Computed values

| Compound | Symmetry | Case | measured | Theory | Remark | Surface energy [J/m2] |
|---|---|---|---|---|---|---|
| MgCdSSe | P3m1 | (11-20) surface, 6.3 Å film | - | HSE06 | - | 0.44 |
| Y3Sb2Se | P-3m1 | (11-20) surface, 4.2 Å film | - | N12 | doubtful: it includes the strain energy of another functional's geometry | 0.84 |
| tetragonal Ta3WMo2 | P4/mmm | (110) face, 4.5 Å thick film | - | PET-MAD-S 1.6 (machine-learned potential) | - | 2.94 |
| tetragonal CeNi2As2 | P4/nmm | (100) face, 8.3 Å thick film | - | MACE-MPA-0 (machine-learned potential) | - | 0.90 |
| orthorhombic ordered Mn2Ga0.5Al0.5 | Cmmm | (100) face, 3.9 Å thick film | - | PBEsol | doubtful | 2.38 |
| Pt | Fm-3m | (311) surface, 7.1 Å film | Pt (Fm-3m): mean surface energy = 2.28 J/m² (solid at melting point) | MACE-MPA-0 (machine-learned potential) | - | 1.91 |
| orthorhombic WAs2 (tungsten diarsenide) | Cmc2_1 | (010) face, 17.6 Å thick film | - | PET-OMat-S (machine-learned potential) | - | 0.87 |
| orthorhombic Mn2HfWO8 | Cmmm | (010) face, 10.5 Å thick film | - | LDA+U | not the ground state; doubtful: it includes the strain energy of another functional's geometry | 0.44 |
| orthorhombic NbPtGe | Pnma | (001) face, 7.5 Å thick film | - | PBEsol | - | 2.05 |
| trigonal Ru3Pt2Ni | P3m1 | (11-20) face, 5.4 Å thick film | - | HISS | doubtful: it includes the strain energy of another functional's geometry | 2.75 |
| V7Co | I4/mmm | (100) surface, 8.2 Å film | - | MEAM (force field) | - | 2.49 |
| tetragonal La3RhSe2 | I4/mmm | (100) face, 8.5 Å thick film | - | PBEsol | - | 0.98 |
| cubic MgNi2Al | Fm-3m | (110) face, 10.3 Å thick film | - | PBEsol | - | 1.54 |
| Pb2STe | C2/m | (001) surface, 7.2 Å film | - | r²SCAN | - | 0.37 |
| ScAgSnS3 | Cmcm | (010) surface, 20.5 Å film | - | PBEsol | - | 0.20 |
| tetragonal MgPt5Al2 | I4/mmm | (100) face, 4.0 Å thick film | - | r²SCAN | - | 1.72 |